DFT results

Task: estimate the r²SCAN result for the Ho5Ge3C (10-11) surface in #193 (top layer half a layer of C, then Ho).
Answer: WF 2.82 eV

Task: estimate the r²SCAN result for the (110) surface of Fe3PdN in Pm-3m (ending in half a plane of Fe over FePdN).
Answer: WF 3.87 eV

Q: What does r²SCAN give for the Tm3Ir (001) surface in #62 (top layer Ir, then Tm)?
A: The WF is 3.41 eV.

Task: estimate the r²SCAN result for the Nb6SbTe (110) surface in #200 (top layer SbTe, then 2 Nb).
Answer: WF 4.24 eV

Task: estimate the r²SCAN result for the Nd3Pt7Sb4 (010) surface in #12 (top layer Nd3Pt7Sb4, then Nd3Pt7Sb4).
Answer: WF 4.12 eV

Q: What does r2SCAN+rVV10 give for the CaAuBi (100) surface in #216 (top layer half a layer of Au, then CaBi)?
A: The WF is 3.65 eV.

Task: estimate the r²SCAN result for the Hf3Si (111) surface in #221 (top layer Hf3Si, then Hf3Si).
Answer: WF 4.08 eV

Task: estimate the r²SCAN result for the MnFeAl12 (100) surface in #38 (top layer Al, then FeAl2).
Answer: WF 4.48 eV